Compound & System & Functional & Remark & ¹⁷O quadrupolar coupling constant C_Q [MHz] \\
\hline
amorphous InGaZnO4 (cooled at 270 K/ps) & O atom (bonded to 2 Ga and 1 Zn; 3.02 Å from the defect) at an O vacancy holding one H (charge +1; as H on metal; the missing O was bonded to 2 In and 2 Ga; nearest metals Ga at 1.8 Å, In at 2.1 Å, Ga at 2.3 Å, In at 2.5 Å and In at 3.6 Å) & HSE06 on r²SCAN geometries & such values missed their lab check; a learned potential made the glass & 5.14 \\